DFT results

## InGaZnO4 (amorphous, quench rate = 270 K/ps), In atom (bonded to 6 O at 2.11 to 2.41 Å), pristine, quenched model 7
r2SCAN with semicore states results
remark: such values missed their lab check, which had only other elements; a learned potential made the glass; the sign means little, as η is near 1
quadrupole coupling C_Q of ¹¹⁵In: -181 MHz